At the PBEsol on r2SCAN geometries level, Au_Al in Ru2Al3 (space group I4/mmm) (most favorable crystallographically distinct site) (remark: not checked against measurements) shows a solution energy (against bulk Au and bulk Al) of 2.01 eV.
According to RPBE on r2SCAN geometries, Mo_i in TiSi (space group Pnma) (remark: not checked against measurements; it pushes an atom of Si off its site) has a solution energy (against bulk Mo) of 5.03 eV.
According to RPBE on r2SCAN geometries, the vanadium interstitial in TiC (space group Fm-3m) (remark: not checked against measurements) has a solution energy (against bulk V) of 6.46 eV.
At the r2SCAN+rVV10 on r2SCAN geometries level, amorphous Si3N4 with one added Cd atom (total cell charge 0, mean over cells of the lowest-energy site) (remark: not checked against measurements; a learned potential made the glass; the guest binds to a flaw of the glass in some cells) shows a solution energy (against bulk Cd) of 0.97 eV and a solution energy (against a free Cd atom) of -0.36 eV.